{"formula": "the gas-phase dissociative electron attachment e⁻ + FeCp → Fe + Cp⁻", "xc": "ωB97M-V//ωB97X-D3(BJ)", "remark": "not checked against measurements; unsure, as CCSD(T) disagrees; a ground state's spin is unsure", "thermochemical threshold energy at 0 K [eV]": 0.56}
{"formula": "e + CFClI₂ → Cl + CFI₂+ + 2e (dissociative ionization, gas phase)", "xc": "PBE0-D3(BJ)//ωB97X-D3(BJ)", "thermochemical threshold energy at 0 K [eV]": 10.73}